Simulation summary

Calculations on the (111) fluorite-type CoSi2 surface in No. 225 (thickness t = 18.4 Å) with DFT-PBE yield an average DOS within approximately ±0.2 eV of the Fermi level of 0.470 states/eV per atom.
With WC, we obtain for a (110) film of CaAu2Cd (about 7 Å thick, with Ag for the outermost Ca) (remark: doubtful) an average DOS within approximately ±0.2 eV of the Fermi level of 0.412 states/eV per atom.
Calculations on tetragonal Al2AgCo in No. 123 with DFT-r2SCAN yield an average DOS within approximately ±0.2 eV of the Fermi level of 0.222 states/eV per atom, a ⟨v_F⟩ of 8.460 10⁵ m/s, a spin polarization near E_F of 17.16 % and a largest atomic spin magnetic moment of 0.754 μ_B.
With r2SCAN+rVV10, we obtain for the (111) surface of Pt3Hg in Pm-3m (9.3 Å film) an average DOS within approximately ±0.2 eV of the Fermi level of 1.019 states/eV per atom.